Simulation summary

Within AM05, MgSnHgO₃ (space group Pmm2, orthorhombic) (at 12 GPa) (remark: doubtful) is found to have a DOS within ~0.4 eV of EF of 0.096 states/eV per atom.
An isolated sheet of WTe₂ (tungsten telluride) was studied in r2SCAN+rVV10, where its mean 2D Young's modulus equals 95.27 N/m.
Within LDA (VWN), TaMoSe3Te (space group P3m1) is found to have a DOS within ~0.2 eV of EF of 0.594 states/eV per atom.
Within DFT (PBE), AgNb₃ (space group Pm-3m, cubic) (remark: without LO-TO splitting) is found to have a highest phonon wavenumber at q = 0 (without LO–TO splitting) of 214 cm^-1.
Within DFT (PBEsol), ordered In₀.₂₅Ga₀.₇₅N (space group P3m1, trigonal) (-1% uniaxial strain along [0001]) is found to have a mh* (harmonic average over directions) of 0.401 m0, an elastic strain energy of 1.358 meV atom⁻¹ and an applied uniaxial stress (σ > 0 for tension) of -3.085 GPa.
Within PBE+U, CoMg₂Ge₂O₇ (space group P-42₁m, tetragonal) is found to have a V/N of 13 A^3/atom.
Co₈W₃Ti (space group P-4m2, tetragonal) was studied in EAM (force field), where its V/N equals 13 A^3/atom.
Within DFT (r2SCAN), Sn₂CaBaO₆ (space group P4/mmm, tetragonal) is found to have an electron band mass of 0.22 m0.
monoclinic WO3 (space group P21/c) (-1.2% biaxial strain in the (100) plane) was studied in DFT (PBEsol), where its elastic strain energy equals 1.578 meV atom⁻¹ and its average in-plane normal stress (+ tensile, − compressive) equals -1.061 GPa.
Within SevenNet-l3i5 (machine-learned potential), AgNaO (space group P4/mmm, tetragonal) is found to have an E_f of -0.7 eV/atom.
Within DFT (PBE), In₃Pd₃Cu₂Au₄ (space group P3m1, trigonal) is found to have a mass per unit volume of 10.93 g/cc, an avg. NN distance rNN of 2.607 Å, an a of 4.164 Å, a cell length c of 15.96 Å and an avg. 1NN shell distance (In site) of 2.769 Å.
ordered Zr₀.₅Ti₀.₅Te₂ (space group P-3m1, trigonal) was studied in rev-vdW-DF2, where its V/N equals 28 A^3/atom.
Within TPSS, MoTi₂N₃ (space group P-3m1, trigonal) (at 4.5 GPa) is found to have a calculated energy gap of 0.0 eV.
Al₂YLaO₆ (space group P4/mmm, tetragonal) was studied in DFT (r2SCAN) (remark: doubtful), where its mh* (harmonic average over directions) equals 0.867 m0.
Within MACE-MPA-0 (machine-learned potential), MoCrN₂ (space group P-3m1, trigonal) (remark: without LO-TO splitting) is found to have a highest phonon wavenumber at q = 0 (without LO–TO splitting) of 593 cm^-1.
Within DFT (PBE), CuBiSbCl (space group R3m) (at 1 GPa) is found to have a V/N of 30 A^3/atom.